Computed values

amorphous HfO<sub>2</sub> with a surface F density of 6.7 nm⁻², reaction [C2H6N]* + MoO2Cl2 → Cl* + [C2H6N]MoO2Cl at a full inhibitor layer of (dimethylamino)trimethylsilane (bound by SiMe3(NMe2) + F* → C2H6N* + SiC3H9F; 2.5 per nm²), lateral cell area: 1.19 nm² | ωB97M-V//r²SCAN+rVV10 (remark: not checked against measurements; from a constrained structure, not a true saddle; one patch of a glass that a learned potential made; the slab has a lower form) | transition-state energy (relative to the separated reactants) -0.15 eV | activation barrier (from the adsorbed state) 1.14 eV